Calculated properties

Hf3Sc5C8 (R-3m, No. 166), constrained to the Sc5Hf3N8 lattice | r2SCAN+rVV10 | density of states within about 0.4 eV of the Fermi level 0.470 states/eV per atom
Zr6CN5 (C2/m), -2% uniaxial strain along [010] | DFT (r2SCAN) | density of states within about 0.4 eV of the Fermi level 0.271 states/eV per atom | energy relative to the unstrained cell 6.367 meV/atom | uniaxial stress, positive in tension -8.271 GPa
Si2CP4 (Aea2, No. 41), strained +3.6% in shear between [010] and [100] | optB88-vdW | density of states within about 0.4 eV of the Fermi level 0.135 states/eV per atom | energy relative to the unstrained cell 0.297 meV/atom | shear stress 0.127 GPa
Ti8Ru3Cu5 (P4mm) | DFT-PBEsol | density of states within about 0.4 eV of the Fermi level 0.991 states/eV per atom | shear modulus (Hill average) 63.09 GPa | Young's modulus (Hill average) 167.5 GPa | elastic constant C11 265.5 GPa | elastic constant C12 87.03 GPa | elastic constant C13 134.5 GPa
Zr2Pt2Se5Te3 (Pm), -1.6% uniaxial strain along [100] | rev-vdW-DF2 | density of states within about 0.4 eV of the Fermi level 0.278 states/eV per atom | energy relative to the unstrained cell 1.515 meV/atom | uniaxial stress, positive in tension -1.211 GPa
Ti5Ge3C (P6_3/mcm, No. 193) | DFT (r2SCAN) | density of states within about 0.4 eV of the Fermi level 0.568 states/eV per atom
Sn13C (Imm2, No. 44) | EV93 | density of states within about 0.4 eV of the Fermi level 0.166 states/eV per atom
TiHf3Se8 (R-3m, No. 166), at a pressure of 6 GPa | rev-vdW-DF2 | density of states within about 0.4 eV of the Fermi level 0.214 states/eV per atom